{"compound": "Ta2Nb3Mn", "space_group": "R-3m", "method": "DFT-HSE06", "bulk modulus B [GPa]": 206}
{"compound": "KBiSe2", "space_group": "R3m", "method": "DFT (LDA)", "remark": "without LO-TO splitting", "highest-frequency Γ mode without LO–TO splitting [cm⁻¹]": 163}